First-principles data

## dried a-SiO2 with strained, exposed Si sites and 1.4 free OH/nm², tricarbonyl(trimethylenemethane)ruthenium adsorbed on a full inhibitor layer of aniline (bound by aniline → C6H6N* + H*; 1.4 per nm²), less one molecule per cell,, 1.45 nm² cell
optB88-vdW//r2SCAN+rVV10 results
remark: not checked against measurements; one patch of a glass that a learned potential made; the slab has a lower form
ΔE_ads for the molecularly adsorbed state (negative = stable): -0.84 eV